Computed values

RPBE at r²SCAN's lattice run on A-La2O3, lanthanum-site zirconium adjacent to interstitial oxygen, charge state +1, 6-fold coordinated O site, C1 symmetry finished: oxygen–oxygen bond distance in the defect centre = 1.472 angstrom
r²SCAN ΔSCF on r²SCAN+rVV10 geometries run on distorted, bare (100) slab of cubic TaN, S atom (bonded to 2 H, and to Ta of the surface) of intact adsorbed H2S, adsorbate coverage of 0.65 per nm² (remark: its lab check passed, but had no case like this; the thin slab distorts; the surface is metastable, as it has a lower form; the slab is probably too thin, so it may be 0.4 eV off; at best metastable, as a reacted form is lower) finished: E_B(S 2p3/2) (E_F = 0, calibrated to one experimental line) = 164.49 eV
HSE06 on r²SCAN geometries run on Si (Fd-3m), Ti_Si at the perfect screw dislocation, Burgers vector 1/2⟨110⟩, line along ⟨110⟩, core structure: glide set, reconstructed with a double period, one defect per 15.4 Å of line (remark: the same calculation in r2SCAN missed its lab check) finished: E_b to the dislocation (E_b > 0 attractive), E_F − E_VBM = 0.22 eV = 1.33 eV, E_b to the dislocation (E_b > 0 attractive), E_F − E_VBM = 0.95 eV = 1.44 eV
RPBE on rescaled r²SCAN geometries run on an extra He atom in amorphous Ti42Si8N50, mean over cells, without zero-point energy (remark: not checked against measurements; a cell of the glass isn't fully settled; the settled glass's own saddles weren't calculated, which makes the barrier unsure; for H in metallic glasses such barriers are mostly above the measured ones; a learned potential made the glass) finished: solution energy plus diffusion barrier per atom, from He gas = 2.69 eV
HISS run on beta-Si3N4, silicon-site carbon adjacent to the nitrogen vacancy, on N bonded to 3 Si at 1.73 Å on average, magnetization 1 μB per cell at charge 0 and 0 μB per cell at charge -1, not the lowest-energy form at charge -1 (remark: such values missed their lab check) finished: structural relaxation energy of the q = 0 state from the atomic positions of the q = -1 state = 1.51 eV, Huang–Rhys factor for lattice relaxation after the charge-state change -1 → 0, evaluated in charge state 0 = 26, effective vibrational quantum ħΩ at charge 0 along the generalized coordinate Q between charge states 0 and -1 = 52 meV, structural relaxation energy of the q = -1 state from the atomic positions of the q = 0 state = 1.27 eV, Huang–Rhys factor for lattice relaxation after the charge-state change 0 → -1, evaluated in charge state -1 = 18, effective vibrational quantum ħΩ at charge -1 along the generalized coordinate Q between charge states 0 and -1 = 64 meV
PBE0-D3(BJ) on r²SCAN+rVV10 geometries run on hydrogenated a-Si containing 10 atomic percent hydrogen (represented by H12Si108), reaction Si-H + HBr → Si-Br + H2 of one molecule with one Si-H bond, typical bond of 1.5 Å, target Si with 2 H and 2 Si neighbours, departing H with 1 Si neighbours (remark: a learned potential made the glass; the molecule splits at another bond first) finished: calculated Γ-point electronic gap of the cell in the reaction's final state = 2.25 eV
optB88-vdW//rev-vdW-DF2 run on reaction Ti(N(CH3)2)3(Cp)* → Ti(cyclo[CCHCHCHCH])(N(CH3)2)3* + H* on Si-terminated C54-TiSi2(111) precovered with 8.8 Cl per nm², A = 1.82 nm² (remark: the same calculation in rev-vdW-DF2 missed its lab check on clean surfaces' barriers; the surface itself rearranges; the layer rearranges into a lower form than its reference; an adsorbed state may be short-lived; counts from the reactant's rearranged layer; the top may be too high, as its layer is in a higher form than the reactant's; may include a further rebuilding of the surface) finished: forward barrier E_a,fwd, referenced to the adsorbed reactant = 2.97 eV
LAK on r²SCAN geometries run on non-crystalline In–Ga–Zn oxide with [In]:[Ga]:[Zn] = 4:2:3, O vacancy holding one H (charge 0; as H on metal; the missing O was bonded to 2 In and 1 Zn; nearest metals Zn at 1.8 Å, In at 1.8 Å, In at 3.3 Å, Ga at 3.5 Å and In at 3.5 Å) (remark: not checked against measurements; a learned potential made the glass; it may ionize in a larger cell; this form is never the stable one in HSE06) finished: square root of the second central moment of the full EPR spectrum due to In, Ga and H hyperfine interactions = 505.1 mT, square root of the second central moment of the full EPR spectrum due to In, Ga and H hyperfine interactions without the nucleus contributing most = 16.9 mT, spin participation ratio (as a fraction of a cell of about 170 atoms) = 0.037